Computed values

* In0.375Al0.375Ga0.25As0.0625P0.6875Sb0.25/InP on InP(001): HSE06 with spin–orbit coupling band offset VBM(In0.375Al0.375Ga0.25As0.0625P0.6875Sb0.25) − VBM(InP) 0.498 eV, calculated band gap of InP 1.38 eV
* fcc Cu(111) on an orthorhombic CaBr2(010) substrate, coincidence cell 2: r2SCAN+rVV10 (remark: this method failed a lab check: work of separation) work of separation (WoS) 0.526 J m⁻²
* face-centered cubic Rh(110) on a marcasite-type NiSb2(010) substrate, coincidence cell 2: r2SCAN+rVV10 work of separation (WoS) 3.38 J m⁻², shortest film–substrate distance 2.56 Å, ΔΦ (Rh relative to NiSb2) -0.0497 eV
* orthorhombic InS(100) on a rhombohedral RbTmO2(10-14) substrate, coincidence cell 2: r2SCAN+rVV10 work of separation (WoS) 0.211 J m⁻², shortest film–substrate distance 3.21 Å, interface dipole (ID) 1.61 eV
* Im-3m Li(110) on Im-3m Cr(110): r2SCAN+rVV10 work of separation (WoS) 2.37 J m⁻², shortest film–substrate distance 2.78 Å, ΔΦ (Li relative to Cr) -1.43 eV
* orthorhombic IrSi(101) on a cubic CaO(100) substrate: r2SCAN+rVV10 shortest film–substrate distance 1.71 Å, interface dipole (ID) 3.22 eV
* S in Ni at 600 K: r2SCAN meta-GGA grain boundary segregation free energy -1.26 eV, segregation energy at the most favorable site -1.67 eV, volume misfit of the solute atom 1.85 Å^3
* luzonite Ga3AlAs4 [P-43m], (331) surface: r2SCAN meta-GGA (remark: may be polar) γ_surf 0.96 J m⁻²
* hexagonal NbCuTe2 [P6_3mc]: r2SCAN meta-GGA (remark: the crystal is unstable) energy released on reaction with solid magnesium 2.13 eV per Mg atom
* H in Ni at 600 K: r2SCAN meta-GGA grain boundary segregation free energy -0.286 eV, segregation energy at the most favorable site -0.306 eV, volume misfit of the solute atom 2.16 Å^3
* fcc Co(111)/cubic CdSe(110) interface, coincidence cell 2: r2SCAN+rVV10 with HSE06 band edges (remark: this method failed a lab check: a barrier's change between two metals on one substrate) electron Schottky barrier -0.347 eV, hole Schottky barrier 1.74 eV
* Au(111) bonded to LaOBr(001) (matlockite structure): r2SCAN+rVV10 with HSE06 band edges electron Schottky barrier 2.17 eV
* P42/nmc HfO2(101) on I41/amd GdVO4(100): r2SCAN+rVV10 work of separation (WoS) 1.43 J m⁻², shortest film–substrate distance 2.08 Å, interface dipole (ID) -0.396 eV
* monoclinic Rb2Se2O7 [C2/c]: r2SCAN meta-GGA shear modulus μ 10 GPa, E-modulus 27 GPa
* orthorhombic AlO2H(100) on a cubic Si(100) substrate: r2SCAN+rVV10 shortest film–substrate distance 1.51 Å, interface dipole (ID) -1.51 eV
* Pmn21 WTe2(001) on Fm-3m TaN(100): r2SCAN+rVV10 work of separation (WoS) 1.14 J m⁻², shortest film–substrate distance 2.82 Å, ΔΦ (WTe2 relative to TaN) 1.51 eV
* tetragonal Mo5Ge3(101)/tetragonal Sr3SiO5(110) interface: r2SCAN+rVV10 with HSE06 band edges (remark: this method failed a lab check: a barrier's change between two metals on one substrate) electron Schottky barrier 3.28 eV, hole Schottky barrier 2.33 eV
* P-4m2 CdZnTe2(100) [zincblende (110)] on F-43m AlAs(110): r2SCAN+rVV10 with HSE06 band edges band offset VBM(CdZnTe2) − VBM(AlAs) 0.370 eV, band offset CBM(CdZnTe2) − CBM(AlAs) -0.0803 eV
* trigonal Rb2PtC2(10-10) on a pyrochlore-type La2Zr2O7(110) substrate: r2SCAN+rVV10 work of separation (WoS) 0.644 J m⁻², shortest film–substrate distance 2.72 Å, interface dipole (ID) -1.23 eV
* ε-Cu15Si4(100) on a CsCl-type TiRe(100) substrate: r2SCAN+rVV10 work of separation (WoS) 4.53 J m⁻², shortest film–substrate distance 2.38 Å, ΔΦ (Cu15Si4 relative to TiRe) 0.126 eV
* TiB2 on top of InP(110): r2SCAN with HSE06 band edges (remark: this method failed a lab check: a barrier's change between two contacts on one III–V crystal; this method failed a lab check: a barrier's change between two nitrides or other such compounds on Si or Ge) electron Schottky barrier 0.399 eV, hole Schottky barrier 0.937 eV
* 1L ZrSe2/Cd(0001): r2SCAN+rVV10 with HSE06 band edges (remark: this method failed a lab check: a barrier's change between two contacts, against spectra) electron Schottky barrier 0.211 eV, hole Schottky barrier 0.832 eV
* body-centered cubic Li(111) on a cubic La(111) substrate: r2SCAN+rVV10 work of separation (WoS) 1.02 J m⁻², shortest film–substrate distance 3.10 Å, ΔΦ (Li relative to La) -0.500 eV
* monolayer arsenene on Td-WTe2: r2SCAN+rVV10 ideal work of separation (unrelaxed) 0.265 J m⁻², equilibrium interlayer distance d_eq 3.24 Å, contact work function 4.71 eV, vacuum-level shift ΔE_vac upon sheet adsorption 0.0595 eV
* rhombohedral CrCl3(0001)/hexagonal WSe2(0001): r2SCAN+rVV10 with HSE06 band edges band offset VBM(CrCl3) − VBM(WSe2) -3.15 eV, band offset CBM(CrCl3) − CBM(WSe2) -0.651 eV
* Cmcm Pd3S(001) on Fm-3m Al(111): r2SCAN+rVV10 work of separation (WoS) 3.22 J m⁻², shortest film–substrate distance 2.38 Å, ΔΦ (Pd3S relative to Al) 0.755 eV
* monoclinic Mg2Ge2AsP3 [C2]: r2SCAN meta-GGA mean atomic volume 22.7 A^3/atom
* face-centered cubic Pt(111) on a cubic Laves phase MgCu2(111) substrate: r2SCAN+rVV10 work of separation (WoS) 4.48 J m⁻², shortest film–substrate distance 2.57 Å, ΔΦ (Pt relative to MgCu2) 1.77 eV
* cubic PtAl(110)/cubic InAs(110) interface: r2SCAN+rVV10 with HSE06 band edges (remark: this method failed a lab check: a barrier's change between two metals on one substrate) electron Schottky barrier -0.336 eV, hole Schottky barrier 0.627 eV
* cubic RbBr(100)/trigonal BaMg2Bi2(10-11): r2SCAN+rVV10 with HSE06 band edges band offset VBM(RbBr) − VBM(BaMg2Bi2) -4.47 eV, band offset CBM(RbBr) − CBM(BaMg2Bi2) 0.321 eV
* cubic BP(110)/cubic InAs(110), coincidence cell 2: r2SCAN+rVV10 with HSE06 band edges band offset VBM(BP) − VBM(InAs) 0.297 eV, band offset CBM(BP) − CBM(InAs) 1.96 eV
* hexagonal NbN(10-10) on a rhombohedral Bi2Se3(0001) substrate: r2SCAN+rVV10 shortest film–substrate distance 3.13 Å, interface dipole (ID) 0.0133 eV